First-principles data

compound	symmetry	functional	formation energy [eV/atom]
sodium hexasulfide (NaS3)	No. 14	r²SCAN	-0.53